Simulation summary

rev-vdW-DF2 run on SnInTlMgS₄ in #23 (remark: doubtful: the cell and its end members may not have kept one structure) finished: energy of mixing from MgTl2SnS4 and MgIn2SnS4 in the I-42m structure = 0.871 meV/atom